First-principles data

compound & case & method & remark & result \\
\hline
amorphous In-Ga-Zn oxide (In:Ga:Zn = 1:3:2) & Ga atom (bonded to 4 O at 1.90 to 1.99 Å), defect-free, quenched sample 6 & DFT-r2SCAN & such values missed their lab check; a learned potential made the glass & C_Q(⁷¹Ga) 22.7 MHz; η$_Q$ 0.77 \\
Si$_2$H$_6$/Mo(110) with 2.3 acac nm⁻² preadsorbed & 1.75 nm² cell, acac: acetylacetonate & optB88-vdW//rev-vdW-DF2 & the same calculation in rev-vdW-DF2 missed its lab check on clean surfaces; it may split as it lands; the layer has a lower arrangement that the search missed & adsorption energy E$_{ads}$ (negative = bound) -1.34 eV \\